crystal & system & theory & shortest S-Ru distance [Å] & Bader charge of the S solute [e] & expansion normal to the boundary, relative to the clean one [Å] \\
\hline
S solute at the (11-21)[1-100] STGB in hcp Ru & solute in place of Ru, solute density per area 4.77 nm⁻² & DFT (r2SCAN) & 2.31 & -0.54 & -0.08 \\